compound	symmetry	theory	remark	result
P63/mmc GaS(0001) on Fm-3m Li2S(111)	-	r²SCAN+rVV10	-	work of separation 0.234 J/m²; shortest distance across 2.82 Å; interface dipole 0.0367 eV
Sc2O	I41/amd	DFT (r2SCAN)	-	energy given off on taking up solid Al 1.40 eV per Al atom; mass that the first step takes up as Al 14.6 %
In0.5625Al0.4375As0.9375P0.0625/Zn0.875Mg0.125S0.375Te0.625 heterojunction, pseudomorphic on InAs0.3125P0.6875(110)	-	HSE06 with spin–orbit coupling	-	hole barrier from the first layer into the second 0.201 eV; theoretical first layer's gap 1.19 eV; theoretical second layer's gap 1.77 eV
hexagonal Ti2GaN(0001) grown on cubic La2Zr2O7(110)	-	r²SCAN+rVV10	this method failed a lab check: work of separation	work of separation 1.51 J/m²